Calculated properties

Crystal; Space group; Theory; Remark; Computed E_gap [eV]; lab value
Pr2MgPdO6; P2_1/c, #14; hybrid DFT (HSE06); 4f levels left out; 3.42; -
Bi2Mg8Te5; I-4m2, #119; hybrid DFT (HSE06); -; 1.49; -
Mg2P2Se6; R-3, #148; hybrid DFT (HSE06); -; 3.06; -
calcite-type GaBO3; R-3c; hybrid DFT (HSE06); -; 6.25; -
Ag2ZrSiO5; Pnma, #62; HSEsol; -; 2.82; -
Be11CrSe12; Fdd2, #43; r²SCANh; -; 1.61; -
BaZn7Sc16O32; P-43m, #215; r²SCANh; -; 4.93; -
Ni3AuGe4; Pm, #6; DFT (r2SCAN); -; 0.00; -
pyrite-type silicon dioxide; -; hybrid DFT (HSE06); -; 6.46; SiO2 (amorphous, fused silica): band gap 8.9 eV
tetragonal thallium indium ditelluride; I4/mcm, #140; hybrid DFT (HSE06); -; 1.17; band gap 0.86 eV (indirect)
Ba24Ir(BO3)8P7; P-3m1; hybrid DFT (HSE06); -; 2.01; -
NaPr9Si6O24S2; P3, #143; hybrid DFT (HSE06); 4f levels left out; 4.27; -
Zr2V2C3; C2/m, #12; DFT (r2SCAN); -; 0.00; -
Sc2WO6; P4_2/mnm, #136; r²SCAN+U; -; 2.99; -
Mo4Cr4Re4Si23; C2, #5; hybrid DFT (HSE06); -; 0.84; -
CuCdGaS3; Cm, #8; an optimally tuned hybrid with spin-orbit coupling; -; 1.67; -